Calculated properties

r2SCAN meta-GGA gives Ba4SiGeS4Se4 (Pm) a cell length a of 6.979 Å, a length of lattice vector b of 6.880 Å, a cell parameter along the c axis of 9.049 Å, a density of 4.413 g/cm^3, a mean nearest-neighbor separation of 2.506 Å and a cell angle beta (conventional cell) of 108.7 °.
r2SCAN meta-GGA gives tetragonal V₂Pd₃ (I4/mmm, tetragonal) a cell length a of 2.699 Å, a cell parameter along the c axis of 19.33 Å, a density of 9.931 g/cm^3 and a mean nearest-neighbor separation of 2.658 Å.
r2SCAN meta-GGA predicts that trigonal Pd₃AuSn₂ (P3̄m1, trigonal) has a cell length a of 4.570 Å, a cell parameter along the c axis of 5.745 Å, a density of 12.04 g/cm^3 and a mean nearest-neighbor separation of 2.737 Å.
r2SCAN meta-GGA gives tetragonal BaYIn₂ (P4/mmm, tetragonal) a cell length a of 3.983 Å, a cell parameter along the c axis of 8.058 Å, a density of 5.920 g/cm^3 and a mean nearest-neighbor separation of 3.365 Å.
r2SCAN meta-GGA predicts that rhombohedral ordered CdSe₀.₈Te₀.₂ (R3m, rhombohedral) has a cell length a of 4.398 Å, a cell parameter along the c axis of 53.84 Å, a density of 5.554 g/cm^3 and a mean nearest-neighbor separation of 2.670 Å.
DFT (PBEsol) gives rhombohedral NaGdSe₂ (R3̄m, rhombohedral) (-1.6% biaxial strain parallel to (0001)) a cell length a of 4.066 Å, a cell parameter along the c axis of 20.89 Å, a density of 5.634 g/cm^3, a mean nearest-neighbor separation of 2.889 Å, a minimum distance from Na to its nearest neighbors of 2.993 Å and a longest center-to-vertex distance in the Na coordination polyhedron of 2.993 Å. When unstrained NaGdSe2 (NaFeO2 type, R-3m) is measured, a = 4.166, c = 20.82 Å.
HSE06 hybrid DFT predicts that Cs2GeCl5Br (I4mm) has a cell length a of 7.537 Å, a cell parameter along the c axis of 10.48 Å, a density of 3.323 g/cm^3, a mean nearest-neighbor separation of 2.646 Å, a minimum distance from Br to its nearest neighbors of 2.487 Å and a longest center-to-vertex distance in the Br coordination polyhedron of 2.487 Å.
r2SCAN meta-GGA gives monoclinic Y₂SbTe (C2/m, monoclinic) a cell length a of 7.575 Å, a length of lattice vector b of 4.378 Å, a cell parameter along the c axis of 7.601 Å, a density of 5.969 g/cm^3, a mean nearest-neighbor separation of 3.072 Å and an average nearest-neighbor distance around Y (CN = 6) of 3.098 Å.
r2SCAN meta-GGA gives orthorhombic potassium aluminate (Pna2₁, orthorhombic) a cell length a of 5.503 Å, a length of lattice vector b of 7.711 Å, a cell parameter along the c axis of 5.480 Å, a density of 2.802 g/cm^3 and a mean nearest-neighbor separation of 1.998 Å.
HSE06 hybrid DFT gives orthorhombic In₂Ga₄PAs₅ (Pmm2, orthorhombic) ([001] axis strained uniaxially by -1.2%) a cell length a of 4.103 Å, a length of lattice vector b of 12.30 Å, a cell parameter along the c axis of 5.732 Å, a density of 5.246 g/cm^3, a mean nearest-neighbor separation of 2.455 Å and a minimum distance from Ga to its nearest neighbors of 2.374 Å.
r2SCAN meta-GGA gives tetragonal tantalum phosphide (I4₁md, tetragonal) (-0.8% biaxial strain parallel to (001)) a cell length a of 3.295 Å, a cell parameter along the c axis of 11.50 Å, a density of 11.27 g/cm^3, a mean nearest-neighbor separation of 2.522 Å, a minimum distance from P to its nearest neighbors of 2.522 Å and a longest center-to-vertex distance in the P coordination polyhedron of 2.522 Å. Experiment gives unstrained TaP (NbAs type, I41md) a = 3.319, c = 11.341 Å and a density of 10.9 g/cm³.
r2SCAN meta-GGA predicts that cubic InB₃N₄ (P4̄3m, cubic) (pressure: 12 GPa) has a cell length a of 3.959 Å, a density of 5.440 g/cm^3, a mean nearest-neighbor separation of 1.688 Å, a minimum distance from N to its nearest neighbors of 1.651 Å, a longest center-to-vertex distance in the N coordination polyhedron of 1.651 Å and a volume strain ε_V of -3.893 %.